Compound  Space group  Case  Functional  Typical dNN(Zr–Zr) [Å]  Typical dNN(Zr→Al) [Å]  Typical dNN(Al–Al) [Å]
Al3Zr  Pm-3m  random distribution of Zr on the Al sublattice, Al-site fraction 8%, overall site fraction 5.8/100  PBEsol  3.01  2.85  2.88
ZrAl  Cmcm  randomly placed Al atoms on Zr sites, 6.2 per 100 lattice sites, or 12% of the Zr sites  PBEsol  3.18  2.85  2.63